Calculations on the Pt (001)/CaO (001) interface with r2SCAN+rVV10 yield a spacing of 2.44 Å.
With r2SCAN+rVV10, we obtain for Rh(001) on Ca-ended CaSnO3(010) (orthorhombic perovskite structure) a spacing of 2.23 Å.
With r2SCAN+rVV10, we obtain for the TiN (001)/KBr (110) interface a spacing of 2.96 Å.
Calculations on V(110) on SrO-ended SrTiO3(001) (cubic perovskite structure) with r2SCAN+rVV10 yield a spacing of 2.23 Å.
Calculations on the Ca (111)/SrF2 (111) interface with r2SCAN+rVV10 yield a spacing of 2.29 Å.
With r2SCAN+rVV10, we obtain for the La (001)/YF3 (111) interface a spacing of 1.88 Å.
With r2SCAN+rVV10, we obtain for the TiAl (101)/Sr2TiO4 (001) interface a spacing of 2.36 Å.
With r2SCAN+rVV10, we obtain for Re(0001) on Ga2O3(100) (β-gallia structure) a spacing of 2.23 Å.